Computed values

optB88-vdW gives the (1 0 0) surface plane of monoclinic MoW$_2$Ta$_3$ (P2/m) (t$_{film}$ = 5.6 Å) (remark: doubtful: it includes the strain energy of another functional's geometry) a specific surface energy of 3.3 J m⁻². LDA gives the (100) surface of TiSnSb (Fddd) (8.2 Å film) (remark: doubtful: it includes the strain energy of another functional's geometry) a specific surface energy of 1.4 J m⁻². r²SCAN+SOC gives the (10$\bar{1}$0) surface plane of hexagonal RhYMg (P$\bar{6}$2m) (t$_{film}$ = 6.3 Å) (remark: doubtful: it includes the strain energy of another functional's geometry) a specific surface energy of 1.3 J m⁻². LDA predicts that the (101) surface of Rh5Zn (P4/mmm) (10.5 Å film) (remark: doubtful: it includes the strain energy of another functional's geometry) has a specific surface energy of 2.8 J m⁻². PBEsol predicts that the (1 1 0) surface plane of tetragonal Pd$_2$Sc$_3$ (P4/mmm) (t$_{film}$ = 6.9 Å) has a specific surface energy of 1.3 J m⁻². MACE-MPA-0 (machine-learned potential) predicts that the (0 1 0) surface plane of triclinic VO$_2$ (vanadium dioxide) (P$\bar{1}$) (t$_{film}$ = 15.0 Å) has a specific surface energy of 0.5 J m⁻². OFR2 predicts that the (110) surface of Sc2Ag3 (I4/mmm) (9.8 Å film) (remark: doubtful: it includes the strain energy of another functional's geometry) has a specific surface energy of 1.2 J m⁻². PET-OMAD-S (machine-learned potential) predicts that the (1 1 0) surface plane of orthorhombic PdNaKSe$_2$ (Cmc2$_1$) (t$_{film}$ = 14.3 Å) has a specific surface energy of 0.8 J m⁻². HSE06 gives the (0001) surface plane of rhombohedral Au$_2$Ca$_4$Ge (R$\bar{3}$m) (t$_{film}$ = 16.5 Å) (remark: doubtful: it includes the strain energy of another functional's geometry) a specific surface energy of 0.5 J m⁻². LDA predicts that the (11$\bar{2}$0) surface plane of rhombohedral TlRuF$_6$ (R$\bar{3}$m) (t$_{film}$ = 7.7 Å) (remark: doubtful: it includes the strain energy of another functional's geometry) has a specific surface energy of 0.2 J m⁻². GAM gives the (1 0 0) surface plane of orthorhombic Sn$_5$Ag (Cmmm) (t$_{film}$ = 7.5 Å) (remark: doubtful: it includes the strain energy of another functional's geometry) a specific surface energy of 0.5 J m⁻². r2SCAN gives the (0 0 1) surface plane of orthorhombic Sn$_2$CuAu$_2$Ni (Immm) (t$_{film}$ = 12.7 Å) a specific surface energy of 0.8 J m⁻². MACE-MPA-0 (machine-learned potential) predicts that the (1 0 0) surface plane of triclinic Cu$_2$Ag$_7$ (P$\bar{1}$) (t$_{film}$ = 19.2 Å) (remark: doubtful: a label or description may not fit the structure that was computed) has a specific surface energy of 0.9 J m⁻². rMS-RPBEl predicts that the (1 0 0) surface plane of monoclinic GaI$_2$ (gallium(II) iodide) (C2) (t$_{film}$ = 16.5 Å) (remark: doubtful: it includes the strain energy of another functional's geometry) has a specific surface energy of 0.0 J m⁻². CHGNet 0.3.0 (machine-learned potential) predicts that the La2ZnCrO6 (11-20) surface (R-3, #148) (film 11.1 angstroms in thickness) has a specific surface energy of 0.6 J m⁻². HISS gives the (1 0 0) surface plane of monoclinic GaIn$_5$As$_2$Sb$_4$ (C2) (t$_{film}$ = 6.7 Å) (remark: doubtful: it includes the strain energy of another functional's geometry) a specific surface energy of 0.6 J m⁻².